| Formula | Symmetry | Method | Net magnetic moment [μB/atom] |
|---|---|---|---|
| orthorhombic MnNi5Rh2 | Pbam | r2SCAN meta-GGA | 1.1 |
| monoclinic CaY2IrO6 | P21/c | r2SCAN meta-GGA | 0.0 |
| V5As3 | Pnma | r2SCAN meta-GGA | 0.0 |
| monoclinic K3MnZr2S6 | C2/m | r2SCAN meta-GGA | 0.0 |
| trigonal LaGdSi2I2 | P3m1 | r²SCAN+rVV10 | 0.0 |
| trigonal SrIrTeO6 | P312 | r2SCAN meta-GGA | 0.0 |
| triclinic KPuGe2Br8 | P-1 | r²SCAN+rVV10 | 0.4 |
| orthorhombic Ba3Sr7Ca2 | Cmmm | r2SCAN meta-GGA | 0.1 |
| trigonal Ba3Bi2RuO9 | P-3c1 | r2SCAN meta-GGA | 0.0 |
| K3InU3S8 | R-3m | r²SCAN+rVV10 | 0.5 |
| monoclinic Rh2Pt6Cu | C2/m | r2SCAN meta-GGA | 0.4 |
| tetragonal EuCuSF | P4/nmm | r2SCAN meta-GGA | 1.8 |
| RaAc2Mn2O7 | I4/mmm | r²SCAN+U | 0.7 |
| monoclinic MgVF5 | P21/c | r²SCAN+U | 0.3 |
| GaTi4S8 | F-43m | r2SCAN meta-GGA | 0.0 |
| orthorhombic MnSn2Se3 | Pnma | r²SCAN+rVV10 | 0.0 |